We ran r²SCAN+rVV10 on the CuIn₅Te₈ (112̄) surface (C2) and found that its surface energy is 0.54 J m-2. When the Cd₂CuGaTe₄ (110) surface (I4̄) is calculated with r²SCAN+rVV10, the surface energy is 0.66 J m-2. When the (110) surface of Mn4FeAl5 (P4/mmm) is calculated with r²SCAN, the surface energy is 1.75 J m-2. When the CHf₆ (21̄1̄1) surface (P3̄1m) is calculated with r²SCAN, the surface energy is 2.01 J m-2. When a (010) slab of Ag₂TeO₃ (silver tellurite) (P2₁/c) is calculated with r²SCAN, the surface energy is 0.38 J m-2. We ran r²SCAN on the Be₃Mn (221) surface (P4/mmm) and found that its surface energy is 2.62 J m-2. We ran r²SCAN on the (001) surface of Ca4SmO(BO3)3 (Cm) and found that its surface energy is 1.07 J m-2. We ran r²SCAN on the Ba₅O₁₀Ta₂ (001) surface (Cmc2₁) and found that its surface energy is 0.60 J m-2. When the Al₂CaP₂ (202̄1) surface (P6₃/mmc) is calculated with r²SCAN (remark: may be polar), the surface energy is 0.98 J m-2. We ran r²SCAN on a (210) slab of Cd₂GeO₄ (cadmium orthogermanate) (Pnma) and found that its surface energy is 0.55 J m-2. We ran r²SCAN on the Cd₂HgMgS₄ (110) surface (I4̄2m) and found that its surface energy is 0.46 J m-2. When the C₂ErW (103) surface (Pnma) is calculated with r²SCAN, the surface energy is 2.10 J m-2. We ran r²SCAN+rVV10 on a (0001) slab of HfSe₂ (hafnium diselenide) (P3̄m1) and found that its surface energy is 0.16 J m-2. We ran r²SCAN on the (11-1) surface of Sr5Ge2N6 (C2/c) and found that its surface energy is 0.86 J m-2. We ran r²SCAN+rVV10 on the AuSb (101̄1) surface (P6₃/mmc) and found that its surface energy is 0.64 J m-2. When the GaMg₂Pt₂ (001) surface (C2/c) is calculated with r²SCAN, the surface energy is 1.29 J m-2. We ran r²SCAN on the (111) surface of L12 Mn3Ir (Pm-3m) and found that its surface energy is 1.93 J m-2. When the (100) surface of Bi3In5O12 (Ia-3d) is calculated with r²SCAN (remark: may be polar), the surface energy is 0.95 J m-2. When the Ba₃Br₂O₄Te (013) surface (Amm2) is calculated with r²SCAN, the surface energy is 0.43 J m-2. When the (112) surface of Fe3Ni (Cmmm) is calculated with r²SCAN, the surface energy is 2.40 J m-2. When the Ho₂I₂Sn (0001) surface (P3̄m1) is calculated with r²SCAN+rVV10, the surface energy is 0.11 J m-2. When the C-type gallium metaphosphate (201̄) surface is calculated with r²SCAN (remark: perhaps lowered by a distortion), the surface energy is 1.04 J m-2. We ran r²SCAN on the Ge₁₀Rh₄Tm₅ (100) surface (P4/mbm) and found that its surface energy is 1.44 J m-2. When the CdMg₂Se₅Zn₂ (423̄) surface (C2) is calculated with r²SCAN, the surface energy is 0.45 J m-2. When the BiCa₂ (101) surface (I4/mmm) is calculated with r²SCAN+rVV10, the surface energy is 0.73 J m-2. We ran r²SCAN on a (110) slab of SrNb₂O₆ (strontium metaniobate) (Pbcn) and found that its surface energy is 0.93 J m-2. We ran r²SCAN+rVV10 on the GaIn₃P₄ (210) surface (P4̄3m) and found that its surface energy is 0.62 J m-2. We ran r²SCAN on the AgAlCdTe₃ (001) surface (C222) and found that its surface energy is 0.29 J m-2. When the K₃Nb₄O₁₂Sr (310) surface (Im3̄m) is calculated with r²SCAN, the surface energy is 1.24 J m-2. When the (107) surface of Mg4Ag3 (I4/mmm) is calculated with r²SCAN, the surface energy is 0.90 J m-2. We ran r²SCAN on the (001) surface of HfZr3O8 (P1) and found that its surface energy is 1.59 J m-2. We ran r²SCAN on the (105) surface of Ni4Sn (Imma) and found that its surface energy is 1.63 J m-2.